| compound | symmetry | case | functional | remark | result |
|---|---|---|---|---|---|
| 4H-SiC | P63mc | N on C's site next to interstitial N, in its lowest form at each charge | HSE06 hybrid DFT | the pair may not be bound; not checked against measurements | relaxation volume of the defect with charge +2, electron chemical potential at the VBM 7.5 Å³; ΔV_rel (q = +2, EF = EC) 8.2 Å³; formation energy shift per percent of tensile biaxial (001) strain, q = +2, at EF = EV -262 meV/%; minimum ∂E_form/∂ε over orientations, uniaxial tension along [100] with lateral relaxation, charge state +2, Fermi level at Ev -144 meV/%; max. dE_f/dε over orientations (uniaxial stress ∥ [100], tensile ε > 0, q = +2, EF = E_VBM) -23 meV/% |
| dissociation of adsorbed SiHCl3 into adsorbed SiCl3 and H on the Si-terminated C54-TiSi2(111) surface precovered with 8.8 CH3/nm² | - | lateral cell area: 1.36 nm² | optB88-vdW//rev-vdW-DF2 | the same calculation in rev-vdW-DF2 missed its lab check on clean surfaces' barriers; the surface itself rearranges; the barrier may be too high, as the path starts above the reactants' lowest state; the layer rearranges into a higher form than its reference, and a lower one may exist; may include a further rebuilding of the surface; a lower path, on which other bonds change too, may exist; the barrier may be too low, as DFT didn't follow the whole path | activation barrier relative to the adsorbed reactant 1.65 eV |
| a bilayer of boron phosphide on MoSSe (Se-Mo-S from the bottom) in AbA Bc stacking | - | sites lettered from the bottom, anions in capitals, strained to a common lattice | rev-vdW-DF2 in Quantum ESPRESSO on VASP's geometries | not checked against measurements; a Janus layer's step is sensitive to this code's pseudopotentials | potential step (top vacuum minus bottom vacuum) -441.5 mV |
| bare RuAl(110) | - | ordered monolayer of the carboxylic acid C9H18O2 (R-COOH → RCOO* + ½ H2, R = octyl), 3.19 molecules per nm², 2 per cell | rev-vdW-DF2 | not checked against measurements; r2SCAN+rVV10's magnetism here may be an artefact | reaction energy per molecule relative to the uncoated surface and gas-phase molecules (negative = favorable) -1.84 eV; energy change per unit area on reaction of the gas with the uncoated surface (negative if energy is released) -5.9 eV/nm²; work function of the bare surface 4.95 eV |
| Mo (molybdenum) | Im-3m | ordered alloy with rhenium at a site fraction x = 1/16 on the molybdenum sublattice, neutral Mo15Re supercell, space group Pm-3m, uniaxial tension along [100], transverse stresses relaxed | r2SCAN meta-GGA | - | transverse strain perpendicular to the loading direction and to [010] at 13.8% tensile strain -3.8 %; transverse strain perpendicular to the loading direction and to [010] at 15% tensile strain -4.4 % |
| non-crystalline In-Ga oxide of metal composition In:Ga = 2:1 | - | O atom (bonded to 1 In and 2 Ga; to 2 In and 2 Ga without the defect; 2.14 Å from the defect) at an O vacancy (charge +2; the missing O was bonded to 2 In and 2 Ga; nearest metals Ga at 2.3 Å, Ga at 2.3 Å, In at 2.4 Å, In at 2.4 Å and In at 3.6 Å) | HSE06 on r2SCAN geometries | such values missed their lab check; a learned potential made the glass; the sign means little, as η is near 1 | ¹⁷O quadrupolar coupling constant C_Q 4.37 MHz |
| AlN (aluminum nitride) | - | complex of a S substitutional on N and a Li substitutional on Al (S_N–Li_Al), most stable configuration of each charge state | r2SCAN meta-GGA | its two charges lie on unlike sites or axes; not checked against measurements | (1+/0) level relative to the valence band maximum 0.36 eV; pressure coefficient of the (+1/0) transition level relative to the valence band maximum -2 meV/GPa; rate of change with pressure of EC − ET for the (+1/0) level 44 meV/GPa |
| bare Ge(100), with buckled dimers (p(2×2)) | - | Si atom (in Cl5Si2; bonded to 3 Cl and Si) of reacted Si2Cl6 (split into Cl5Si2 (on Ge) and Cl (on Ge)), coverage 0.78 per nm² | PBEsol ΔSCF on r2SCAN+rVV10 geometries | its lab check passed, but had no case like this; other products may be lower | binding energy Eb of the silicon 2p3/2 level with respect to the vacuum level of the surface without adsorbates (calibrated to one measured line) 107.36 eV |